Simulation summary

Q: What does PBEsol give for the (010) surface of Pd2Ni3GeSi3 [Amm2] (16.1 Å film)?
A: The mean distance to the nearest neighbour is 2.366 Å, the distance between the film's outermost nuclei is 15.10 Å and the shortest distance between two atoms is 2.236 Å.

Q: What does r2SCAN give for a tetragonal La2Cr2CSi2(100) slab [I4/mmm] (7.9 Å film)?
A: The mean distance to the nearest neighbour is 2.272 Å, the distance between the film's outermost nuclei is 6.610 Å and the shortest distance between two atoms is 1.867 Å.

Q: What does PBEsol give for the (110) surface plane of monoclinic Mg3ZnIn intermetallic [C2/m] (8.1 Å film)?
A: The mean distance to the nearest neighbour is 2.771 Å, the distance between the film's outermost nuclei is 6.988 Å and the shortest distance between two atoms is 2.563 Å.

Task: estimate the PBEsol result for the (10-10) surface plane of hexagonal Mn5Ni intermetallic [P-62m] (3.7 Å film).
Answer: mean distance to the nearest neighbour 2.233 Å, distance between the film's outermost nuclei 2.240 Å and shortest distance between two atoms 2.143 Å

Q: What does r2SCAN give for a tetragonal CsAuBr3 perovskite(100) slab (11.5 Å film)?
A: The mean distance to the nearest neighbour is 2.732 Å, the distance between the film's outermost nuclei is 11.23 Å and the shortest distance between two atoms is 2.413 Å.

Q: What does r2SCAN give for the (110) surface plane of orthorhombic PtAu3 intermetallic [Pmmm] (4.6 Å film)?
A: The mean distance to the nearest neighbour is 2.811 Å, the distance between the film's outermost nuclei is 2.523 Å and the shortest distance between two atoms is 2.660 Å.

Q: What does r2SCAN give for the (11-20) surface plane of trigonal Nb3V4Sn2 intermetallic [P-3m1] (9.0 Å film)?
A: The mean distance to the nearest neighbour is 2.596 Å, the distance between the film's outermost nuclei is 7.114 Å and the shortest distance between two atoms is 2.460 Å.

Q: What does r2SCAN give for the (110) surface plane of cubic MgHfZn2 intermetallic [Fm-3m] (6.9 Å film)?
A: The mean distance to the nearest neighbour is 2.780 Å, the distance between the film's outermost nuclei is 4.990 Å and the shortest distance between two atoms is 2.736 Å.

Q: What does r2SCAN give for a tetragonal scandium zirconium silicide ScZrSi(100) slab [P4/nmm] (4.0 Å film)?
A: The mean distance to the nearest neighbour is 2.665 Å, the distance between the film's outermost nuclei is 2.130 Å and the shortest distance between two atoms is 2.635 Å.

In the lab, Nb3Ge (Pm-3n) shows a = 5.174 Å (β-W, arc-melted, annealed).
Task: estimate the PBEsol result for A15 Nb3Ge [Pm-3n].
Answer: mean distance to the nearest neighbour 2.628 Å, lattice constant a 5.105 Å and mean distance from Nb to its 14 nearest neighbours 2.966 Å

Q: What does r2SCAN give for the (110) surface of Hf4ZrC5 [I4/m] (20.7 Å film)?
A: The mean distance to the nearest neighbour is 2.254 Å, the distance between the film's outermost nuclei is 19.63 Å and the shortest distance between two atoms is 2.086 Å.

Task: estimate the r²SCAN+D3(BJ) result for a two-dimensional (2D) nanosheet of rhombohedral ThOI2 [R3m] (2 layers).
Answer: mean distance to the nearest neighbour 2.827 Å, height between the outermost atoms 12.97 Å and mean spacing of the layers 8.222 Å

Q: What does r2SCAN give for the (010) surface plane of orthorhombic Mg2Ir3Zn3 intermetallic [Amm2] (17.8 Å film)?
A: The mean distance to the nearest neighbour is 2.580 Å, the distance between the film's outermost nuclei is 15.74 Å and the shortest distance between two atoms is 2.505 Å.

Task: estimate the r2SCAN result for the (11-20) surface plane of trigonal La6Ag2Zn intermetallic [P-3m1] (10.9 Å film).
Answer: mean distance to the nearest neighbour 3.126 Å, distance between the film's outermost nuclei 8.929 Å and shortest distance between two atoms 3.074 Å

Q: What does r2SCAN give for the (11-20) surface of Zr4GaPN2 [P-6m2] (8.3 Å film)?
A: The mean distance to the nearest neighbour is 2.302 Å, the distance between the film's outermost nuclei is 7.302 Å and the shortest distance between two atoms is 2.132 Å.

Q: What does HSE06 give for the (11-20) surface of MgBiO3 [R-3] (8.4 Å film)?
A: The mean distance to the nearest neighbour is 2.009 Å, the distance between the film's outermost nuclei is 7.187 Å and the shortest distance between two atoms is 1.922 Å.